With DFT-r2SCAN, we obtain for MgZn4S2O3 (space group Cm) an average electron effective mass of 0.22 m_0.

With DFT-r2SCAN, we obtain for neutral V_N in TaNbCN (space group R3m) (28-atom cell, chemical potentials of the pure elements) a defect formation enthalpy ΔHf of 1.72 eV.

With AM05, we obtain for the (110) surface of Pb5S4Te (space group I4/m) (20.1 Å film) (remark: doubtful) a workfunction of 4.19 eV.

With optB88-vdW, we obtain for a (11-20)-oriented surface of wurtzite MgSe (6.3 Å thick layer) an IP of 6.22 eV.

With HSE06@PBE, we obtain for Te5Se (space group P2) a calculated band-gap energy of 0.70 eV.

With DFT-PBEsol, we obtain for the (001) surface of SnC (space group Pnnm) (3.5 Å film) a surface energy per unit area of 0.71 J m⁻².

Calculations on neutral V_Nb in TaNb2CN2 (space group Immm) (supercell size: 30 atoms) with DFT-r2SCAN (remark: doubtful: the cells may differ in a second way, such as a distortion that only some of them made, so their differences needn't come from the stated change) yield a density of states within about 0.4 eV of the Fermi energy of 0.340 states/eV per atom.

With PBE+D3(BJ), we obtain for MgLiBi (space group F-43m) (remark: doubtful: it includes the strain energy of another functional's geometry) a formation energy of -0.29 eV/atom.